We ran GGA-PBE on Sr2RhO2S2 [Imm2] (under uniaxial strain of -1.5% in the [001] direction) and found that its magnetic moment per atom is 0.1 μB per atom.

When Ti2CN [P4/mmm] (lattice parameters set to Zr2CN values) is calculated with SevenNet-0 (machine-learned potential), the incompressibility is 86 GPa.

We ran GGA-PBEsol on RuCoNi2Si8 [P4/mmm] and found that its calculated bandgap energy is 0.0 eV.

When Pb2CuTlO5 [P4/mmm] is calculated with GGA-PBE, the formation enthalpy is -0.7 eV/atom.